{"compound": "TiMnGa2", "space_group": "P4/mmm", "method": "r2SCAN meta-GGA", "shear modulus [GPa]": 73, "Young's modulus [GPa]": 178}
{"compound": "Li2CoGeO4", "space_group": "Pc", "method": "r2SCAN+U", "shear modulus [GPa]": 42, "Young's modulus [GPa]": 109}